First-principles data

| Formula | Symmetry | Case | Theory | Remark | Result |
|---|---|---|---|---|---|
| cerium rhodium phosphide (CeRh2P2) | P4/nmm | (100) face, 4.1 Å thin film | WC | doubtful: it includes the strain energy of another functional's geometry | surface energy σ 1.42 J m-2 |
| lithium cobalt manganese oxide (LiCoMnO4) | Imma | Fe_{Mn} center, 1 in every 4 substituted | GGA-PBE | - | energy of substitution 1.78 eV |
| Rh-Cu compound RhCu | P-6m2 | - | r²SCAN+rVV10 | - | net spin moment 0.31 μB/atom |
| Zr2NbSiN2 | Cm | - | GGA-PBEsol | - | formation enthalpy -0.90 eV atom⁻¹ |